First-principles data

| formula | symmetry | system | functional | E$_{vac}$ − E$_{CBM}$ [eV] |
|---|---|---|---|---|
| huntite-type YGa$_{3}$(BO$_{3}$)$_{4}$(11-23) slab | #155 | top layer O, then 2 O and B, from the bulk band edges | DFT (r2SCAN) | 1.9 |
| tetragonal indium aluminum phosphide (In$_{2}$AlP$_{3}$) | #119 | (116)-oriented surface, top layer In$_{2}$AlP$_{3}$, then In$_{2}$AlP$_{3}$, from the bulk band edges | hybrid DFT (HSE06) | 3.6 |
| monoclinic BaBiO$_{3}$(20-1) slab | #12 | top layer half a layer of Bi, then O, from the bulk band edges | DFT (r2SCAN) | 3.0 |
| monoclinic calcium scandium tungsten oxide (Ca$_{2}$ScWO$_{6}$) | #14 | (001)-oriented surface, top layer Ca$_{2}$O$_{2}$, then 2 O, from the bulk band edges | r2SCAN+U | 1.4 |
| Ba2PdO3 | Immm | (001) surface, ending in O over Ba, from the bulk band edges | DFT (r2SCAN) | 2.1 |
| cubic barium zirconium sulfide (Ba$_{6}$ZrS$_{8}$) | #225 | (100)-oriented surface, top layer Ba$_{2}$ZrS$_{4}$, then S, from the bulk band edges | r2SCAN+rVV10 | 2.4 |
| tetragonal sodium palladium chloride (Na$_{2}$PdCl$_{4}$) | #130 | (101)-oriented surface, top layer Cl, then Cl, from the bulk band edges | DFT (r2SCAN) | 4.9 |
| huntite-type LaFe$_{3}$(BO$_{3}$)$_{4}$(01-12) slab | - | top layer half a layer of O, then FeB, half a layer of O and O, from the bulk band edges | hybrid DFT (HSE06) | 3.6 |
| monoclinic lithium gallium chloride (LiGaCl$_{4}$) | #14 | (010)-oriented surface, top layer 2 Cl (out of GaCl$_{3}$), then GaCl (out of GaCl$_{3}$), Cl, Li, Li, Cl, GaCl$_{3}$, GaCl$_{3}$ and Cl, from the bulk band edges | hybrid DFT (HSE06) | 3.0 |
| orthorhombic perovskite NaMgF$_{3}$(010) slab | - | top layer F, then Mg, from the bulk band edges | hybrid DFT (HSE06) | 0.3 |
| rhombohedral Zn$_{2}$P$_{2}$Se$_{6}$(10-11) slab | #148 | top layer Se, then Zn, from the bulk band edges | hybrid DFT (HSE06) | 3.8 |
| orthorhombic yttrium silver selenide (YAgSe$_{2}$) | #19 | (001)-oriented surface, top layer Se, then YAg, Se and Se, from the bulk band edges | DFT (r2SCAN) | 4.4 |
| rhombohedral K$_{2}$Pb(OH)$_{6}$(0001) slab | #148 | top layer 3 H, then 3 O, from the bulk band edges | DFT (r2SCAN) | 2.8 |
| Cs2KVF6 | R-3m | (01-12) surface, ending in half a plane of Cs over F, from the bulk band edges | hybrid DFT (HSE06) | 0.6 |
| RuAsTe | P21/c | (010) surface, ending in As over Te, from the bulk band edges | hybrid DFT (HSE06) | 4.0 |
| cubic Rb$_{2}$TiF$_{6}$(111) slab | #225 | top layer Rb, then 3 F, from the bulk band edges | hybrid DFT (HSE06) | 2.3 |